Compound, Space group, Functional, Remark, Mixing energy relative to YSb and YAs in the Fm-3m structure [meV/atom]
orthorhombic Y3Sb2As, "Immm, orthorhombic", DFT-r2SCAN, doubtful: it includes the strain energy of another functional's geometry, 28.13